{"formula": "K₃Mg₃SbAs₂", "sg": "Cmme", "xc": "r2SCAN+rVV10", "shear modulus [GPa]": 18, "elastic modulus (E) [GPa]": 45}
{"formula": "K₃IrO₅", "sg": "Immm", "xc": "r2SCAN", "shear modulus [GPa]": 25, "elastic modulus (E) [GPa]": 64}
{"formula": "CaMgPd", "sg": "Pnma", "xc": "r2SCAN", "shear modulus [GPa]": 24, "elastic modulus (E) [GPa]": 62}
{"formula": "Ti₃Au₂N₂", "sg": "P3̄m1", "xc": "r2SCAN", "shear modulus [GPa]": 61, "elastic modulus (E) [GPa]": 165}
{"formula": "Ti₂VW", "sg": "Fm3̄m", "xc": "r2SCAN+rVV10", "shear modulus [GPa]": 26, "elastic modulus (E) [GPa]": 75}
{"formula": "FeSi₅O₁₂", "sg": "P2", "xc": "r2SCAN+U", "shear modulus [GPa]": 32, "elastic modulus (E) [GPa]": 73}
{"formula": "YCu₈", "sg": "R3̄m", "xc": "r2SCAN", "shear modulus [GPa]": 43, "elastic modulus (E) [GPa]": 116}
{"formula": "Sc₂TeSe₂", "sg": "R3̄m", "xc": "r2SCAN+rVV10", "shear modulus [GPa]": 20, "elastic modulus (E) [GPa]": 49}